{"compound": "RhSi", "space_group": "P213, no. 198", "system": "suspended 1.04 nm diameter [111]-oriented nanowire, wire stoichiometry Rh27Si27, 54 atoms in the 1D unit cell, temperature 300 K, axial current flow", "method": "DFT-r2SCAN", "remark": "not checked against measurements; partly reconstructed from the ideal cut", "ballistic conductance (Fermi level shifted by -0.2 eV) [G₀]": 1.30, "ballistic conductance (Fermi level shifted by -0.1 eV) [G₀]": 0.989, "ballistic conductance (Fermi level shifted by +0.1 eV) [G₀]": 1.26, "ballistic conductance (Fermi level shifted by +0.2 eV) [G₀]": 1.46}